amorphous InGaZnO4 of low density (4.75 g/cm³), O atom (bonded to 2 In and 2 Zn; 3.93 Å from the defect) at interstitial H (charge +1; as a hydroxyl; nearest metals Zn at 2.5 Å, Ga at 2.6 Å, Zn at 2.6 Å, In at 2.6 Å and In at 2.8 Å) / r²SCAN (remark: such values missed their lab check; a learned potential made the glass) / NQCC C_Q for ¹⁷O: 3.03 MHz / electric field gradient asymmetry parameter: 0.53